Simulation summary

Crystal, Case, Method, Remark, Result
low quartz (silica), "Cu interstitial neighboring B substituting for Si, in its lowest form at each charge", r2SCAN meta-GGA, not checked against measurements, lowest principal value of the elastic dipole (positive if it expands the crystal) (charge 0) -3.0 eV; middle principal value of the elastic dipole (positive if it expands the crystal) (charge 0) -2.2 eV; highest principal value of the elastic dipole (positive if it expands the crystal) (charge 0) 2.0 eV
"layered hexagonal Al₀.₆₇Sc₀.₃₃N doped with 8.33 cat% Y, held flat", "clamped to the wurtzite phase's (0001) plane at +1% biaxial strain, one quasi-random Al28Sc16Y4N48 cell", r2SCAN+rVV10, -, mean Bader charge of Al 2.51 e; mean Bader charge of Sc 1.86 e; mean Bader charge of Y 1.93 e; mean Bader charge of N -2.24 e
diamond cubic silicon, "Tc interstitial, charge 0, spin 1/2, about D2d symmetry, nucleus: Si with 4 Si at 2.36 Å, 6.08 Å from the atom with the most spin, mean of 8 alike", HSE06 hybrid DFT, sensitive to the k-mesh, net spin on the atom (in its Voronoi cell) 0.004 electrons; net p spin on the atom (in its PAW sphere) 0.002 electrons
m-hafnium oxide, "H interstitial neighboring Sc substituting for Hf, net spin 1 μB at charge +1 and 0 μB at charge 0", HISS, such values missed their lab check, vertical emission energy if radiative (electron capture at charge +1) 4.24 eV
one W atom on free-standing monolayer h-BN with a divacancy, "where it lands, in a periodic sheet of 70 atoms", HSE06+rVV10 on r2SCAN+rVV10 geometries, -, highest filled level relative to the vacuum (on the atom's side) -4.75 eV; lowest empty level relative to the vacuum (on the atom's side) -2.78 eV
"Si(CH₃)₂(NH₂)–NHSiH₃ + H₃O⁺(aq) (Si–N acid hydrolysis, SiCN cluster model)", "3 further explicit waters, etchant at 1 mol/L, associative path", LC-ωPBE-D3(BJ)/SMD//B3LYP-D4, this method missed its lab check; the change with temperature is unreliable; ωB97M-V's Si-N barriers are far below those from measured etch rates, "log10 of the Eyring rate per bond in s⁻¹ (80 °C, 1 mol/L of etchant) 5.3; log10 of the Eyring rate per bond in s⁻¹ (160 °C, 1 mol/L of etchant) 6.3"
"anatase TiO₂:Al,P (1 Al and 1 P at Ti sites, 16-formula-unit cell)", "lowest arrangement found, stress-free, space group P1, the ideal anatase cell's axes a ≤ b, single domain at 0 K and fixed strain", DFT-LDA, "the same calculation in r2SCAN+rVV10 missed its lab check; the cell is polar, so this may be a frozen ferroelectric's response; one mode may be slightly unstable", mean static permittivity 35.7; lower bound on the static permittivity along a 44; static permittivity along b 40.5; static permittivity along c 22.0
aqueous equilibrium [Sb(OH)3] + HSO4⁻ + H⁺ ⇌ [Sb(SO4)(OH)(H2O)2], "ligand, in any protonation state: sulfate", ωB97M-V/SMD//B3LYP-D4 with no outer waters and a literature proton hydration energy, "not checked against measurements, and ωB97M-V/SMD's mean absolute error on binding constants is 8.1 log units", log10 of the equilibrium constant at 25 °C -5.0; standard Gibbs energy of reaction at 25 °C 28.3 kJ/mol